DFT results

## Ni4Se3O [I-42m, No. 121]
HSE06 results
remark: doubtful: the cell and its end members may not have kept one structure
mixing enthalpy with respect to P42/mmc NiO and P42/mmc NiSe: 179.4 meV per atom